Simulation summary

Compound; Space group; Case; Theory; Remark; Result
YScPdAg; #38; -; optB88-vdW; -; "density of states within about 0.2 eV of the Fermi level 0.703 states/eV per atom; mean Fermi velocity 3.714 10⁵ m/s"
MoNiAs; P-62m; -; GGA-PBEsol; doubtful: the average over energy may be far from the value at the Fermi level itself, and can even change the other way; density of states within about 0.2 eV of the Fermi level 0.802 states/eV per atom
LaPdZnSi2; #119; -; r²SCAN; -; density of states within about 0.2 eV of the Fermi level 0.240 states/eV per atom
Mo5PtAl2; P-4m2; on the lattice of Mo5CuAl2; r²SCAN; -; density of states within about 0.2 eV of the Fermi level 0.701 states/eV per atom
IrCo2Si3; #123; -; LDA; -; density of states within about 0.2 eV of the Fermi level 0.658 states/eV per atom
HfNb2Au; #123; -; MS-B86bl; -; density of states within about 0.2 eV of the Fermi level 0.795 states/eV per atom
Sc2TiO; Cmmm; -; r2SCAN+rVV10; -; "density of states within about 0.2 eV of the Fermi level 0.707 states/eV per atom; mean Fermi velocity 2.937 10⁵ m/s"
AgIn2NiBiSb; #5; at a pressure of 4 GPa; GGA-PBEsol; -; density of states within about 0.2 eV of the Fermi level 0.454 states/eV per atom
BeAg2PbTe3Se; #1; -; SCAN+rVV10; -; density of states within about 0.2 eV of the Fermi level 0.108 states/eV per atom
CdSnSe2; #123; constrained to the PbSnSe2 lattice; MGGAC; -; density of states within about 0.2 eV of the Fermi level 0.134 states/eV per atom
Ba2SnGe; Amm2; +2.25% biaxial strain in the (001) plane, other dimensions held; optB88-vdW; -; "density of states within about 0.2 eV of the Fermi level 0.397 states/eV per atom; mean Fermi velocity 3.527 10⁵ m/s; energy relative to the unstrained cell 8.026 meV/atom; mean in-plane stress, positive in tension 1.480 GPa"
IrAg2Co3; P2/m; -; LAK; -; "density of states within about 0.2 eV of the Fermi level 0.607 states/eV per atom; spin polarisation near the Fermi level -59.10 %; largest spin moment on one atom 2.178 μB"
D019 WCo3; P63/mmc; -1.5% biaxial strain in the (10-10) plane; GGA-PBEsol; -; "density of states within about 0.2 eV of the Fermi level 0.810 states/eV per atom; spin polarisation near the Fermi level -1.24 %; largest spin moment on one atom 0.244 μB; energy relative to the unstrained cell 9.787 meV/atom; mean in-plane stress, positive in tension -9.350 GPa"
Hf2ZrS4Te2; #156; -; HSE; -; density of states within about 0.2 eV of the Fermi level 0.128 states/eV per atom
TiIn; Pmma; -; LDA (VWN); doubtful: the average over energy may be far from the value at the Fermi level itself, and can even change the other way; density of states within about 0.2 eV of the Fermi level 1.147 states/eV per atom
MoRh; #10; constrained to the NbRh lattice; optB88-vdW; -; density of states within about 0.2 eV of the Fermi level 0.840 states/eV per atom
Ta2BeCo3; #166; constrained to the Ta2BeNb3 lattice; GGA-PBEsol; -; "density of states within about 0.2 eV of the Fermi level 1.853 states/eV per atom; spin polarisation near the Fermi level -20.69 %; largest spin moment on one atom 1.506 μB"
body-centered cubic molybdenum; -; biaxially strained by +1.6% in the (110) plane; LDA; -; "density of states within about 0.2 eV of the Fermi level 0.607 states/eV per atom; mean Fermi velocity 8.039 10⁵ m/s; energy relative to the unstrained cell 11.62 meV/atom; mean in-plane stress, positive in tension 7.175 GPa"
In3Te4; #166; biaxially strained by -1% in the (0001) plane; LDA; -; "density of states within about 0.2 eV of the Fermi level 0.234 states/eV per atom; energy relative to the unstrained cell 1.276 meV/atom; mean in-plane stress, positive in tension -0.793 GPa"
Sc6Sn2N; #225; -; mBEEF; -; density of states within about 0.2 eV of the Fermi level 1.082 states/eV per atom
Ti2V3Ni; #166; -; AM05; -; density of states within about 0.2 eV of the Fermi level 0.943 states/eV per atom
zirconium disilicide; #65; -; HSE; -; density of states within about 0.2 eV of the Fermi level 0.253 states/eV per atom
Sc4O2SbTe; #187; -; WC; -; density of states within about 0.2 eV of the Fermi level 0.438 states/eV per atom
Y3RhGa3Si2; #189; -; optB88-vdW; -; density of states within about 0.2 eV of the Fermi level 0.278 states/eV per atom